{"compound": "La2Mo2O7", "space_group": "Pnnm", "method": "r2SCAN+U", "formation energy [eV per atom]": -2.9}
{"compound": "vanadium tungsten molybdenum oxide V2W8Mo2O35", "space_group": "P1", "method": "r2SCAN+rVV10", "formation energy [eV per atom]": -2.3}
{"compound": "Na10SnW3S16", "space_group": "I-4", "method": "DFT (r2SCAN)", "formation energy [eV per atom]": -1.0}
{"compound": "barium tungsten aluminum boride BaW24Al6B24", "space_group": "P-42m", "method": "DFT (r2SCAN)", "formation energy [eV per atom]": -0.3}
{"compound": "Rb2Na", "space_group": "P63/mmc", "method": "r2SCAN+rVV10", "formation energy [eV per atom]": 0.1}
{"compound": "Nb2CN", "space_group": "I41/amd", "method": "DFT (r2SCAN)", "formation energy [eV per atom]": -0.9}
{"compound": "antifluorite Li2Te", "space_group": "Fm-3m", "experiment": "formation enthalpy = -85 kcal/mol (298 K)", "method": "optB86b-vdW", "formation energy [eV per atom]": -1.1}
{"compound": "intermetallic La2Os3Rh", "space_group": "P63/mmc", "method": "DFT (r2SCAN)", "formation energy [eV per atom]": -0.2}
{"compound": "nickel indium aluminum bromide NiInAlBr6", "space_group": "P-1", "method": "r2SCAN+U", "formation energy [eV per atom]": -1.0}
{"compound": "sodium lithium molybdenum oxide NaLi3MoO5", "space_group": "P-1", "method": "r2SCAN+U", "formation energy [eV per atom]": -2.2}
{"compound": "silver mercury vanadium oxide AgHgVO4", "space_group": "P21/c", "method": "DFT (r2SCAN)", "formation energy [eV per atom]": -1.4}
{"compound": "Cs3NaAu", "space_group": "Cmcm", "method": "r2SCAN+rVV10", "formation energy [eV per atom]": -0.1}